{"formula": "TaMn2Ga", "sg": "Fm-3m", "xc": "BEEF-vdW", "net magnetization [μ_B/atom]": 0.50}
{"formula": "Ga2SbAs", "sg": "Cm", "xc": "DFT (r2SCAN)", "DOS within ~0.4 eV of EF [states/eV per atom]": 0.034}